Calculated properties

Task: estimate the scalar-relativistic r2SCAN result for a pair of neutral B and Sn atoms in vacuum (lowest electronic state found, relative to the separate atoms) (remark: not checked against measurements).
Answer: two-body interaction energy at 0.9 Å separation 72.01 eV, two-body interaction energy at 1 Å separation 46.62 eV, two-body interaction energy at 1.1 Å separation 30.49 eV, two-body interaction energy at 1.2 Å separation 19.75 eV, two-body interaction energy at 1.3 Å separation 12.37 eV and two-body interaction energy at 1.4 Å separation 7.243 eV

Task: estimate the transition-state theory on HSE06-D3(BJ)//r2SCAN+rVV10 result for tricarbonyl(trimethylenemethane)ruthenium adsorbed on a full inhibitor layer of (dimethylamino)trimethylsilane (bound by SiMe3(NMe2) + H* → SiC3H9* + C2H7N; 3.0 per nm²), less one molecule per cell, on monoclinic ZrO2(-111), hydroxylated (4.5 bridging OH per nm²) (1.33 nm² cell, gas at 10 Pa) (remark: not checked against measurements; with estimated vibrations).
Answer: log10 of the equilibrium fractional coverage by the intact molecule at 250 °C, ignoring reactions -5.1

Q: What does PBEsol on r2SCAN+rVV10 geometries give for (0001)-oriented wurtzite AlN between shorted (111)-oriented aluminum electrodes (8 cation planes thick, fcc Al strained to fit the film, abrupt single-domain model) (remark: not checked against measurements; an electrode reconstructed)?
A: The out-of-plane electric field E_z inside the film (negative if antiparallel to P) is 0.4 MV/cm.

Q: What does r2SCAN+rVV10 give for lone niobium adatom on suspended monolayer 1H-MoS2 with one oxygen dopant replacing an S atom of the upper face (where it lands from above, in a periodic sheet of 81 atoms)?
A: The E_HOMO vs. vacuum level on the side with the atom is -4.57 eV and the LUMO energy relative to the vacuum level on the atom's side is -4.25 eV.